| formula | symmetry | theory | result |
|---|---|---|---|
| CaAtF | P4/nmm | r²SCAN+rVV10 | DOS effective mass m$_d$* of the conduction band 0.26 m_0; effective conduction band density of states (300 K) 3.4e+18 per cm³; energy separation to the next conduction band 0.11 eV; effective mass of a hole (m*$_h$) 0.68 m_0; density-of-states mass m$_d$* for holes 6.1 m_0; effective density of states in the valence band at 300 K 3.8e+20 per cm³ |
| LiNiO$_2$ | No. 12 | r²SCAN+U | DOS effective mass m$_d$* of the conduction band 6.2 m_0; effective conduction band density of states (300 K) 3.9e+20 per cm³; spacing of the two lowest conduction bands in the spin channel of the CBM 1.48 eV; effective mass of a hole (m*$_h$) 1.4 m_0; density-of-states mass m$_d$* for holes 2.3 m_0; effective density of states in the valence band at 300 K 8.8e+19 per cm³ |
| Tl$_4$SrZn$_3$F$_{12}$ | No. 229 | r2SCAN | DOS effective mass m$_d$* of the conduction band 0.56 m_0; effective conduction band density of states (300 K) 1e+19 per cm³; energy separation to the next conduction band 0.15 eV; effective mass of a hole (m*$_h$) 3.4 m_0; density-of-states mass m$_d$* for holes 12 m_0; effective density of states in the valence band at 300 K 1.1e+21 per cm³ |
| Rb$_2$LiGa$_3$F$_{12}$ | No. 166 | r2SCAN | DOS effective mass m$_d$* of the conduction band 0.56 m_0; effective conduction band density of states (300 K) 1.1e+19 per cm³; energy separation to the next conduction band 3.35 eV; effective mass of a hole (m*$_h$) 9.9 m_0; density-of-states mass m$_d$* for holes 16 m_0; effective density of states in the valence band at 300 K 1.7e+21 per cm³ |
| FeTiWO$_6$ | No. 102 | r²SCAN+U | DOS effective mass m$_d$* of the conduction band 2.6 m_0; effective conduction band density of states (300 K) 1.1e+20 per cm³; spacing of the two lowest conduction bands in the spin channel of the CBM 0.05 eV; effective mass of a hole (m*$_h$) 22 m_0; density-of-states mass m$_d$* for holes 26 m_0; effective density of states in the valence band at 300 K 3.3e+21 per cm³ |
| YbCl$_2$ | No. 61 | r2SCAN | DOS effective mass m$_d$* of the conduction band 0.36 m_0; effective conduction band density of states (300 K) 5.5e+18 per cm³; energy separation to the next conduction band 0.38 eV; energy separation between the two highest valence bands 0.00 eV |
| MgFeInO$_4$ | No. 74 | r²SCAN+U | DOS effective mass m$_d$* of the conduction band 11 m_0; effective conduction band density of states (300 K) 9.2e+20 per cm³; spacing of the two lowest conduction bands in the spin channel of the CBM 0.00 eV; effective mass of a hole (m*$_h$) 1.8 m_0; density-of-states mass m$_d$* for holes 3.2 m_0; effective density of states in the valence band at 300 K 1.5e+20 per cm³ |
| La(SeO3)Cl | Pnma | r2SCAN | DOS effective mass m$_d$* of the conduction band 13 m_0; effective conduction band density of states (300 K) 1.2e+21 per cm³; energy separation to the next conduction band 0.00 eV; effective mass of a hole (m*$_h$) 12 m_0; density-of-states mass m$_d$* for holes 18 m_0; effective density of states in the valence band at 300 K 1.9e+21 per cm³ |
| RbKCdH4 | Cmcm | r2SCAN | DOS effective mass m$_d$* of the conduction band 0.60 m_0; effective conduction band density of states (300 K) 1.2e+19 per cm³; energy separation to the next conduction band 0.58 eV; effective mass of a hole (m*$_h$) 1.0 m_0; density-of-states mass m$_d$* for holes 1.2 m_0; effective density of states in the valence band at 300 K 3.4e+19 per cm³ |
| Ba3CaGe2O8 | P-3m1 | r2SCAN | DOS effective mass m$_d$* of the conduction band 0.42 m_0; effective conduction band density of states (300 K) 6.8e+18 per cm³; energy separation to the next conduction band 0.64 eV; effective mass of a hole (m*$_h$) 7.3 m_0; density-of-states mass m$_d$* for holes 10 m_0; effective density of states in the valence band at 300 K 8.4e+20 per cm³ |
| K$_2$TeCl$_4$ | No. 139 | r²SCAN+rVV10 | DOS effective mass m$_d$* of the conduction band 2.8 m_0; effective conduction band density of states (300 K) 1.2e+20 per cm³; energy separation to the next conduction band 0.51 eV; effective mass of a hole (m*$_h$) 3.0 m_0; density-of-states mass m$_d$* for holes 2.8 m_0; effective density of states in the valence band at 300 K 1.2e+20 per cm³ |
| La$_3$SiO$_2$N$_3$ | No. 42 | r2SCAN | DOS effective mass m$_d$* of the conduction band 2.0 m_0; effective conduction band density of states (300 K) 7.1e+19 per cm³; energy separation to the next conduction band 0.60 eV; effective mass of a hole (m*$_h$) 1.0 m_0; density-of-states mass m$_d$* for holes 1.2 m_0; effective density of states in the valence band at 300 K 3.3e+19 per cm³ |
| Na$_3$LiZnRuO$_6$ | No. 5 | r2SCAN | DOS effective mass m$_d$* of the conduction band 9.6 m_0; effective conduction band density of states (300 K) 7.5e+20 per cm³; spacing of the two lowest conduction bands in the spin channel of the CBM 0.84 eV; effective mass of a hole (m*$_h$) 3.4 m_0; density-of-states mass m$_d$* for holes 6.8 m_0; effective density of states in the valence band at 300 K 4.4e+20 per cm³ |
| Tl$_3$PrY$_2$Te$_6$ | No. 12 | r²SCAN+rVV10 | DOS effective mass m$_d$* of the conduction band 2.4 m_0; effective conduction band density of states (300 K) 9.5e+19 per cm³; energy separation to the next conduction band 0.06 eV; effective mass of a hole (m*$_h$) 0.22 m_0; density-of-states mass m$_d$* for holes 0.22 m_0; effective density of states in the valence band at 300 K 2.6e+18 per cm³ |
| YCo4Au3O12 | Im-3 | r²SCAN+U | DOS effective mass m$_d$* of the conduction band 3.6 m_0; effective conduction band density of states (300 K) 1.7e+20 per cm³; energy separation to the next conduction band 0.00 eV; effective mass of a hole (m*$_h$) 6.6 m_0; density-of-states mass m$_d$* for holes 16 m_0; effective density of states in the valence band at 300 K 1.6e+21 per cm³ |
| Tl2NpCl4F2 | C2/m | r²SCAN+rVV10 | DOS effective mass m$_d$* of the conduction band 11 m_0; effective conduction band density of states (300 K) 9.6e+20 per cm³; spacing of the two lowest conduction bands in the spin channel of the CBM 0.00 eV; absolute energy difference between the majority- and minority-spin conduction band edges 0.38 eV; effective mass of a hole (m*$_h$) 32 m_0; density-of-states mass m$_d$* for holes 12 m_0 |
| C$_4$H$_{14}$MoN$_2$S$_4$ | No. 2 | r²SCAN+rVV10 | DOS effective mass m$_d$* of the conduction band 8.6 m_0; effective conduction band density of states (300 K) 6.4e+20 per cm³; energy separation to the next conduction band 0.00 eV; effective mass of a hole (m*$_h$) 6.0 m_0; density-of-states mass m$_d$* for holes 5.6 m_0; effective density of states in the valence band at 300 K 3.3e+20 per cm³ |
| Cs2TeCl4F2 | I4/mmm | r²SCAN+rVV10 | DOS effective mass m$_d$* of the conduction band 3.5 m_0; effective conduction band density of states (300 K) 1.7e+20 per cm³; energy separation to the next conduction band 0.65 eV; effective mass of a hole (m*$_h$) 1.6 m_0; density-of-states mass m$_d$* for holes 4.1 m_0; effective density of states in the valence band at 300 K 2.1e+20 per cm³ |
| CsTlHgCl$_4$ | No. 11 | r²SCAN+rVV10 | DOS effective mass m$_d$* of the conduction band 2.6 m_0; effective conduction band density of states (300 K) 1e+20 per cm³; energy separation to the next conduction band 0.22 eV; effective mass of a hole (m*$_h$) 2.5 m_0; density-of-states mass m$_d$* for holes 4.2 m_0; effective density of states in the valence band at 300 K 2.2e+20 per cm³ |
| NaCuGaF$_6$ | No. 163 | r2SCAN | DOS effective mass m$_d$* of the conduction band 15 m_0; effective conduction band density of states (300 K) 1.5e+21 per cm³; spacing of the two lowest conduction bands in the spin channel of the CBM 0.00 eV; absolute energy difference between the majority- and minority-spin conduction band edges 2.90 eV; effective mass of a hole (m*$_h$) 38 m_0; density-of-states mass m$_d$* for holes 19 m_0 |
| SnSeS | No. 186 | r²SCAN+rVV10 | DOS effective mass m$_d$* of the conduction band 0.81 m_0; effective conduction band density of states (300 K) 1.8e+19 per cm³; energy separation to the next conduction band 0.38 eV; effective mass of a hole (m*$_h$) 1.8 m_0; density-of-states mass m$_d$* for holes 6.0 m_0; effective density of states in the valence band at 300 K 3.7e+20 per cm³ |
| C$_4$H$_7$InO$_5$ | No. 63 | r²SCAN+rVV10 | DOS effective mass m$_d$* of the conduction band 0.80 m_0; effective conduction band density of states (300 K) 1.8e+19 per cm³; energy separation to the next conduction band 0.41 eV; effective mass of a hole (m*$_h$) 4.9 m_0; density-of-states mass m$_d$* for holes 4.2 m_0; effective density of states in the valence band at 300 K 2.1e+20 per cm³ |
| TlAg$_2$CuF$_8$ | No. 82 | r2SCAN | DOS effective mass m$_d$* of the conduction band 20 m_0; effective conduction band density of states (300 K) 2.2e+21 per cm³; spacing of the two lowest conduction bands in the spin channel of the CBM 1.03 eV; absolute energy difference between the majority- and minority-spin conduction band edges 1.02 eV; effective mass of a hole (m*$_h$) 5.7 m_0; density-of-states mass m$_d$* for holes 8.9 m_0 |
| CeHfV$_2$O$_6$ | No. 1 | r²SCAN+U | DOS effective mass m$_d$* of the conduction band 10 m_0; effective conduction band density of states (300 K) 8.3e+20 per cm³; spacing of the two lowest conduction bands in the spin channel of the CBM 0.94 eV; density-of-states mass m$_d$* for holes 37 m_0; effective density of states in the valence band at 300 K 5.8e+21 per cm³; energy separation to the next valence band of the same spin 0.21 eV |